According to r²SCAN with HSE06 band edges, the TiGe2/InP(110) contact (remark: this method failed a lab check: a barrier's change between two contacts on one III–V crystal; this method failed a lab check: a barrier's change between two nitrides or other such compounds on Si or Ge) has a Schottky barrier Φ_n of 0.192 eV and a Schottky barrier Φ_p of 1.14 eV. At the r²SCAN+rVV10 with HSE06 band edges level, monolayer HfSe2 contacted by Pt(111) (remark: this method failed a lab check: a barrier's change between two contacts, against spectra) shows a Schottky barrier Φ_n of 0.451 eV and a Schottky barrier Φ_p of 0.685 eV. According to r²SCAN+rVV10 with HSE06 band edges, monolayer WSi2N4 contacted by NiTe2 (remark: this method failed a lab check: a barrier's change between two contacts, against spectra) has a Schottky barrier Φ_n of 1.58 eV and a Schottky barrier Φ_p of 1.11 eV. According to r²SCAN+rVV10 with HSE06 band edges, a monoclinic MoO2(10-1) contact on trigonal SiO2(10-10) (remark: this method failed a lab check: a barrier's change between two metals on one substrate) has a Schottky barrier Φ_n of 4.01 eV and a Schottky barrier Φ_p of 3.85 eV. At the r²SCAN+rVV10 with HSE06 band edges level, a cubic LaPd3(110) contact on cubic BAs(110) (remark: this method failed a lab check: a barrier's change between two metals on one substrate) shows a Schottky barrier Φ_n of 1.42 eV and a Schottky barrier Φ_p of 0.339 eV. According to r²SCAN+rVV10 with HSE06 band edges, an orthorhombic Zr2Se(100) contact on cubic Xe(111) (remark: this method failed a lab check: a barrier's change between two metals on one substrate) has a Schottky barrier Φ_n of 2.50 eV and a Schottky barrier Φ_p of 4.47 eV. According to r²SCAN+rVV10 with HSE06 band edges, Pnnm NiSb2(010) on Fd-3m Ge(111), fit 4 (remark: this method failed a lab check: a barrier's change between two metals on one substrate) has a Schottky barrier Φ_n of 0.740 eV and a Schottky barrier Φ_p of -0.0688 eV. At the r²SCAN+rVV10 with HSE06 band edges level, monolayer ZrS2 contacted by TaS2 (remark: this method failed a lab check: a barrier's change between two contacts, against spectra) shows a Schottky barrier Φ_n of 1.02 eV and a Schottky barrier Φ_p of 0.970 eV. At the r²SCAN+rVV10 with HSE06 band edges level, a trigonal Ti3O(0001) contact on cubic Si(111) (remark: this method failed a lab check: a barrier's change between two metals on one substrate) shows a Schottky barrier Φ_n of 0.337 eV and a Schottky barrier Φ_p of 0.779 eV. According to r²SCAN+rVV10 with HSE06 band edges, a L12 VRh3(110) contact on cubic CeO2(110) (remark: this method failed a lab check: a barrier's change between two metals on one substrate) has a Schottky barrier Φ_n of 0.750 eV and a Schottky barrier Φ_p of 2.73 eV. At the r²SCAN+rVV10 with HSE06 band edges level, a hexagonal Ta2GaC(0001) contact on cubic CdF2(110) (remark: this method failed a lab check: a barrier's change between two metals on one substrate) shows a Schottky barrier Φ_n of 0.0415 eV and a Schottky barrier Φ_p of 5.18 eV. According to r²SCAN+rVV10 with HSE06 band edges, a body-centered tetragonal In(110) contact on cubic RbI(100), fit 2 (remark: this method failed a lab check: a barrier's change between two metals on one substrate) has a Schottky barrier Φ_n of 2.05 eV and a Schottky barrier Φ_p of 2.55 eV. At the r²SCAN with HSE06 band edges level, the Ta/Ge(001) contact shows a Schottky barrier Φ_n of 0.537 eV and a Schottky barrier Φ_p of 0.116 eV. Measurements on Ta on Ge find a Schottky barrier for electrons of 0.552 eV (n-type, sputtered, no nitrogen). According to r²SCAN+rVV10 with HSE06 band edges, a fcc Ag(111) contact on trigonal MgO2H2(0001) (remark: this method failed a lab check: a barrier's change between two metals on one substrate) has a Schottky barrier Φ_n of 4.80 eV and a Schottky barrier Φ_p of 1.75 eV. According to r²SCAN+rVV10 with HSE06 band edges, a hexagonal NbAu2(10-10) contact on cubic ZnS(110) (remark: this method failed a lab check: a barrier's change between two metals on one substrate) has a Schottky barrier Φ_n of 1.33 eV and a Schottky barrier Φ_p of 2.08 eV. According to r²SCAN+rVV10 with HSE06 band edges, Pd(001) on ZnGa2O4(001) (spinel structure) has a Schottky barrier Φ_n of 1.80 eV. According to r²SCAN+rVV10 with HSE06 band edges, Cu(001) on TiO2-ended SrTiO3(001) (cubic perovskite structure) has a Schottky barrier Φ_n of 0.242 eV. According to r²SCAN+rVV10 with HSE06 band edges, a hexagonal TiB2(0001) contact on hexagonal GaN(10-10) (remark: this method failed a lab check: a barrier's change between two metals on one substrate) has a Schottky barrier Φ_n of 0.769 eV and a Schottky barrier Φ_p of 2.43 eV. According to r²SCAN+rVV10 with HSE06 band edges, a cubic Fe(111) contact on rhombohedral Al2O3(0001) (remark: this method failed a lab check: a barrier's change between two metals on one substrate) has a Schottky barrier Φ_n of 3.45 eV and a Schottky barrier Φ_p of 4.74 eV. At the r²SCAN+rVV10 with HSE06 band edges level, monolayer antimonene contacted by Mg(0001) (remark: this method failed a lab check: a barrier's change between two contacts, against spectra) shows a Schottky barrier Φ_n of 0.684 eV and a Schottky barrier Φ_p of 0.785 eV. According to r²SCAN+rVV10 with HSE06 band edges, a fcc Au(111) contact on cubic ZnS(111)B, fit 3 (remark: this method failed a lab check: a barrier's change between two metals on one substrate) has a Schottky barrier Φ_n of 2.08 eV and a Schottky barrier Φ_p of 1.33 eV. Experiment gives Au on ZnS a Schottky barrier for electrons of 2 eV (298 K, vacuum-cleaved surface, photoresponse). At the r²SCAN+rVV10 with HSE06 band edges level, monolayer WSi2N4 contacted by RhTe2 (remark: this method failed a lab check: a barrier's change between two contacts, against spectra) shows a Schottky barrier Φ_n of 2.04 eV and a Schottky barrier Φ_p of 0.658 eV. At the r²SCAN with HSE06 band edges level, the Ti2AlN/ZnS(001) contact (remark: this method failed a lab check: a barrier's change between two contacts on one III–V crystal; this method failed a lab check: a barrier's change between two nitrides or other such compounds on Si or Ge) shows a Schottky barrier Φ_n of 0.818 eV and a Schottky barrier Φ_p of 2.54 eV. At the r²SCAN+rVV10 with HSE06 band edges level, R-3m Bi3Se4(0001) on Fm-3m BaF2(111) (remark: this method failed a lab check: a barrier's change between two metals on one substrate) shows a Schottky barrier Φ_n of 4.23 eV and a Schottky barrier Φ_p of 4.60 eV.